{"formula": "hydroxylated anatase TiO2(001), with 4.7 terminal OH per nm²", "case": "surface Ti atom (bonded to 6 O; 1.5 Å below the adsorbate-free surface's top heavy atom) beside the adsorbed product of the step O-H* + TiCl4 → O-TiCl3* + HCl, coverage 0.78 per nm²", "xc": "r2SCAN on r2SCAN+rVV10 geometries", "remark": "the real surface's full reconstruction is left out; the product may have lower forms; less sure, as electrons probably drifted into a level that the hole pulls down", "Bader charge of Ti with the core hole (hole charge included) [e]": 2.10}
{"formula": "TiN(001)/m-HfO2(010)/TiN(001) (+3.7 O/nm²)", "case": "Ti atom (bonded to 2 O at 1.93 to 2.21 Å and 4 N at 2.02 to 2.25 Å; bonded to the added O; in the electrode's outer plane) at O on N's site (in the electrode's outer plane) in a stack", "xc": "DFT-r2SCAN", "remark": "one small model of the interface", "titanium net charge from Bader partitioning of the ground-state density [e]": 2.06}
{"formula": "clean (100)-oriented TiN surface", "case": "surface Ti atom (bonded to 5 N, and to O of the adsorbate; 0.1 Å below the adsorbate-free surface's top heavy atom) beside intact adsorbed BuOH, at a coverage of 0.86/nm²", "xc": "r2SCAN on r2SCAN+rVV10 geometries", "atoms-in-molecules (AIM) charge on Ti in the ground state [e]": 1.87, "Bader charge of Ti with the core hole (hole charge included) [e]": 1.49}
{"formula": "single Ti atom on free-standing monolayer 1H-MoS2 with one S of the top layer substituted by O", "case": "adatom arriving from the upper side, at its relaxed position", "xc": "r2SCAN+rVV10", "Ti Bader charge [e]": 1.49, "μ_Ti (Hirshfeld) [μ_B]": 1.00, "spin moment of the whole cell (N↑ − N↓) [μ_B]": 2, "r_min(Ti–O) [Å]": 1.79, "r_min(Ti–S) [Å]": 2.40, "r_min(Ti–Mo) [Å]": 2.56}